First-principles data

gaseous AuMe(NH3), name: ammine(methyl)gold by binary-encounter-Bethe (BEB) theory on Hartree-Fock orbitals with an ωB97M-V threshold (remark: not checked against measurements; Hartree-Fock's electronic state may differ from DFT's) => electron-impact ionization rate coefficient (Maxwellian electrons, kT = 2 eV) 5.4e-16 m³/s, electron-impact ionization rate coefficient (Maxwellian electrons, kT = 3 eV) 3.6e-15 m³/s, electron-impact ionization rate coefficient (Maxwellian electrons, kT = 5 eV) 2e-14 m³/s, electron-impact ionization rate coefficient (Maxwellian electrons, kT = 10 eV) 9.6e-14 m³/s
reaction RuI(CO)2(g) + e⁻ → RuI(CO)⁻(g) + CO⁺(g) + e⁻ by ωB97M-V//ωB97X-D3(BJ) (remark: not checked against measurements) => thermochemical threshold energy at 0 K 13.58 eV
3C-gallium phosphide, V_{Ga} defect, most favourable atomic arrangement for each defect charge by DD-r2SCAN (remark: not checked against measurements) => transition level above valence band (-2/-3) 1.17 eV, pressure coefficient of the transition level's height above the valence band (-2/-3) -6 meV/GPa, pressure coefficient of the transition level's depth below the conduction band (-2/-3) -12 meV/GPa
Sr-doped ferroelectric HfO2 (Pca21, 6.25% cation substitution, 3.12% of O sites vacant for charge compensation) with dopants filling adjacent (001) cation planes one after another, variable-cell relaxation to zero stress, Hf30Sr2O62 supercell by r2SCAN meta-GGA (remark: not checked against measurements) => lattice constant a 5.256 Å, lattice constant b 5.052 Å, lattice constant c 5.110 Å
reaction TiCpCl3* → TiCl3* + (Cp)* on Si-terminated C54-TiSi2(111) by RPBE//rev-vdW-DF2 (remark: DFT didn't follow the whole path; the reactant is unbound in this method, so this means little) => activation barrier from the adsorbed reactant 1.73 eV
CuAu-type InGaAs2, Hf_{i} defect, ordered phase of the alloy, lowest-energy point on the hopping path by HSE06 hybrid DFT (remark: a rival form or path lies close; not checked against measurements) => lowest principal value of the elastic dipole (positive if it expands the crystal) (charge +2, Fermi level at the valence band top) 8.8 eV, middle principal value of the elastic dipole (positive if it expands the crystal) (charge +2, Fermi level at the valence band top) 15.3 eV, highest principal value of the elastic dipole (positive if it expands the crystal) (charge +2, Fermi level at the valence band top) 17.4 eV
HfZrO4 (HZO) (Pc), (Ta_{Hf} + H_{i}) complex, polar orthorhombic phase, Hf and Zr in alternate (001) planes, charge -2, C1 symmetry, atom: the defect's H, with 1 Ta, 4 O, 1 Hf and 1 Zr as neighbours by r2SCAN meta-GGA => on-site force constant (stiffest axis, with all other atoms held) 12.5 eV/Å², on-site force constant (middle axis, with all other atoms held) 6.50 eV/Å², on-site force constant (softest axis, with all other atoms held) 2.49 eV/Å², harmonic zero-point energy with H less that with D 72 meV
wurtzite gallium nitride, Co_{Ga} defect, charge -1, spin 3/2, about C3v symmetry, nucleus: Ga with 4 N at 1.91 to 1.96 Å, 3.18 Å from the atom with the most spin, mean of 6 alike by DD-PBE0 on HSE06 geometries => quadrupole coupling eQVzz/h of ⁶⁹Ga -12.9 MHz, net spin on the atom (in its Voronoi cell) 0.005 electrons
Lu4NiGa12 (Im-3m), r2SCAN structure by HSE06 hybrid DFT => ballistic conductance per area (across the (001) plane) 0.225 ×10¹⁵ S/m², ballistic conductance per area (across the (110) plane) 0.226 ×10¹⁵ S/m², ballistic conductance per area (across the (111) plane) 0.232 ×10¹⁵ S/m²
hydrogen-passivated silicon (001) surface with 2×1 periodicity, neutral As atom on Si's site, 2.36 nm² simulation cell by r2SCAN+rVV10 (remark: this method missed its lab check) => segregation energy from the ninth atomic layer to the top atomic layer (negative if favourable) 0.38 eV, segregation energy from the ninth atomic layer to the second atomic layer (negative if favourable) 0.00 eV, segregation energy from the ninth atomic layer to the third atomic layer (between the dimer rows) (negative if favourable) 0.13 eV, segregation energy from the ninth atomic layer to the third atomic layer (under a dimer row) (negative if favourable) -0.04 eV, segregation energy from the ninth atomic layer to the fourth atomic layer (between the dimer rows) (negative if favourable) 0.08 eV, segregation energy from the ninth atomic layer to the fourth atomic layer (under a dimer row) (negative if favourable) 0.01 eV
aqueous species Ni(C4H13N3)(H2O)3²⁺, octahedral, triplet, ligand bound by 3 amine N; ligand, in any protonation state: diethylenetriamine by B3LYP-D4/C-PCM with no outer waters => O-H bond length of the most positive H 0.971 Å, zero-point energy 697.8 kJ/mol, coordination number of Ni 6
the reaction COH* → OH* + C* on N-terminated ε-TaN(10-11) by r2SCAN+rVV10//rev-vdW-DF2 (remark: not checked against measurements) => reaction energy (each species adsorbed separately) -1.46 eV